At the HSE06 hybrid DFT level, Au substituting for Al in Ta4AlC3 (space group P63/mmc) (25% Au) shows a density of states within about 0.4 eV of the Fermi level of 0.272 states/eV per atom.
According to HSE06 hybrid DFT, an AgAuTiMg(110) slab (space group F-43m) (9.1 Å film) has a work function of 4.17 eV.
According to HSE06 hybrid DFT, the (11-20) surface of In2AlNAs2 (space group P3m1) (3.9 Å film) (remark: doubtful: it includes the strain energy of another functional's geometry) has a surface energy of 0.38 J/m².
At the SevenNet-0 (machine-learned potential) level, IrCoCuAl (space group F-43m) (remark: without LO-TO splitting) shows a top optical phonon of 290 cm⁻¹.